DFT results

Crystal & Space group & Case & Functional & Remark & E$_{surf}$ [J m-2] \\
\hline
ZnGeO3 & Pnma & (100) surface, 5.1 Å film & DFT-PBEsol & - & 1.03 \\
MgCuZn$_{2}$Se$_{4}$ & No. 121 & (100) face, 5.6-Å-thick slab & PET-OMat-S (machine-learned potential) & - & 0.76 \\
AgCuNiSn & Ama2 & (010) surface, 8.9 Å film & SevenNet-l3i5 (machine-learned potential) & - & 0.72 \\
PtPdAgB & No. 160 & (11-20) face, 7.7-Å-thick slab & r²SCAN+SOC & doubtful: it includes the strain energy of another functional's geometry & 1.45 \\
RbLiPbCl$_{6}$ & No. 149 & (11-20) face, 9.9-Å-thick slab & DFT (LDA) & doubtful: it includes the strain energy of another functional's geometry & 0.38 \\
HfFe$_{2}$Ge & No. 225 & (110) face, 12.5-Å-thick slab & DFT-r2SCAN & doubtful: the run may have ended in a false, metastable or unconverged electronic or spin state & 2.10 \\
ordered Cd$_{0.8}$Hg$_{0.2}$O & No. 87 & (001) face, 9.4-Å-thick slab & DFT-r2SCAN & - & 0.72 \\
Ba$_{3}$MnSb$_{2}$O$_{6}$ & No. 164 & (10-10) face, 10.0-Å-thick slab & DFT-HSE06 & doubtful: it includes the strain energy of another functional's geometry & 0.28 \\
CaTi$_{2}$Ir$_{3}$ & No. 123 & (110) face, 8.6-Å-thick slab & PET-MAD-S 1.6 (machine-learned potential) & - & 1.99 \\
RaS2 & C2/c & (010) surface, 9.6 Å film & optB86b-vdW & doubtful: it includes the strain energy of another functional's geometry & 0.68 \\
Hf$_{5}$In$_{3}$ & No. 123 & (110) face, 6.5-Å-thick slab & DFT-HSE06 & doubtful: it includes the strain energy of another functional's geometry & 1.71 \\
half-Heusler HfRhAs & - & (110) face, 12.7-Å-thick slab & GAM & - & 1.41 \\
KAuCl2 & C2/m, #12 & (100) face, 12.2 Å slab & WC & doubtful: it includes the strain energy of another functional's geometry & 0.06 \\
Tl2MnSnCl6 & R-3 & (10-10) surface, 8.6 Å film & DFT-PBEsol & not the ground state & 0.12 \\
silver sulfide & No. 19 & (001) face, 7.1-Å-thick slab & PET-OMAD-S (machine-learned potential) & - & 0.26 \\
Ga2Al2P3As & P3m1 & (11-20) surface, 7.8 Å film & DFT-HSE06 & - & 0.76 \\
Sr$_{2}$AgAl & No. 11 & (100) face, 11.9-Å-thick slab & PET-OMat-S (machine-learned potential) & - & 0.40 \\
YPt$_{2}$Cu & No. 139 & (100) face, 6.1-Å-thick slab & DFT-r2SCAN & - & 1.60 \\
CaIrGaAl & No. 160 & (11-20) face, 8.5-Å-thick slab & DFT (LDA) & doubtful: it includes the strain energy of another functional's geometry & 1.43 \\
CsCuAs & No. 12 & (010) face, 4.1-Å-thick slab & DFT-PBEsol & - & 0.59 \\
CuGeAsS & No. 160 & (11-20) face, 9.6-Å-thick slab & DFT (LDA) & doubtful: it includes the strain energy of another functional's geometry & 0.81 \\
Cs3H2F & Immm & (001) surface, 13.0 Å film & HISS+SOC & doubtful: it includes the strain energy of another functional's geometry & 0.21 \\
CaCo$_{2}$Si$_{2}$N & No. 139 & (100) face, 7.4-Å-thick slab & DFT-HSE06 & doubtful: it includes the strain energy of another functional's geometry & 1.85 \\
Mg2FeGa3 & P63/mmc & (10-10) surface, 13.5 Å film & MACE-MPA-0 (machine-learned potential) & - & 0.66 \\